formula	case	functional	remark	relative decrease in lattice thermal conductivity κL at room temperature [%]	thermal resistivity increment ΔW (300 K) [m K/kW]
4H-SiC	Mg_C, polytype 4H, site C(k), defect charge +4, Mg relaxed off-site (akin to interstitial + adjacent vacancy), defect density 1e20 cm^-3, scattering by free carriers excluded, direction-averaged	HSE06 (partly with r2SCAN force constants) + T-matrix and Boltzmann transport	the same calculation in r2SCAN missed its lab check on dopants that give free carriers; the defect's scattering is probably a little low; from a small supercell, whose images affect the defect strongly; rough, as an atom is too loosely held to be harmonic	71	5.2